DFT results

DFT-r2SCAN predicts that Y₁₈Al₁₃Zr₁₈N₂₇ (P-3m1, No. 164) (spin-paired calculation) has a density of 5.72 g cm⁻³, an atomization energy per atom of 6.11 eV per atom and a DOS at EF of 0.246 per eV per atom.
DFT-r2SCAN predicts that Pd₂PtSb₃ (P6₃22, No. 182) has a density of 10.34 g cm⁻³, a decomposition energy (negative if stable) of 55 meV per atom, an atomization energy per atom of 4.02 eV per atom and a DOS at EF of 0.45 per eV per atom.
DFT-r2SCAN predicts that TlNb13O33 (Pmmm) has a density of 4.48 g cm⁻³, a decomposition energy (negative if stable) of 29 meV per atom and an atomization energy per atom of 6.62 eV per atom.
DFT-r2SCAN gives CdBeSe2 (Pna21) a density of 5.22 g cm⁻³, a decomposition energy (negative if stable) of 25 meV per atom and an atomization energy per atom of 3.31 eV per atom.
DFT-r2SCAN gives CaAg3Zn2V2O12 (Pn-3) a density of 6.16 g cm⁻³, a decomposition energy (negative if stable) of 103 meV per atom, an atomization energy per atom of 4.42 eV per atom and a DOS at EF of 0.33 per eV per atom.
r²SCAN+U gives Ba₂CoUO₆ (Fm-3m, No. 225) a density of 7.50 g cm⁻³ and a decomposition energy (negative if stable) of -17 meV per atom.
r²SCAN+U predicts that MnVO₄ (Cmcm, No. 63) has a density of 3.99 g cm⁻³ and a decomposition energy (negative if stable) of 29 meV per atom.
DFT-r2SCAN predicts that NbOsSb (Pnma, No. 62) has a density of 12.37 g cm⁻³, a decomposition energy (negative if stable) of 461 meV per atom, an atomization energy per atom of 5.63 eV per atom and a DOS at EF of 0.39 per eV per atom.
r²SCAN+rVV10 predicts that Pb₂TiO₆ (Pbcn, No. 60) has a density of 8.39 g cm⁻³, a decomposition energy (negative if stable) of 2 meV per atom and an atomization energy per atom of 4.95 eV per atom.
r²SCAN+rVV10 predicts that K₃TaTe₄ (I-43m, No. 217) has a density of 4.44 g cm⁻³, a decomposition energy (negative if stable) of 19 meV per atom and an atomization energy per atom of 3.56 eV per atom.
DFT-r2SCAN gives Ag₃GeO₄ (P-43n, No. 218) a density of 6.97 g cm⁻³, a decomposition energy (negative if stable) of 22 meV per atom, an atomization energy per atom of 3.72 eV per atom and a DOS at EF of 0.33 per eV per atom.
r²SCAN+rVV10 predicts that LiAl₂O₂N (Cmc2₁, No. 36) has a density of 2.94 g cm⁻³, a decomposition energy (negative if stable) of 34 meV per atom and an atomization energy per atom of 5.80 eV per atom.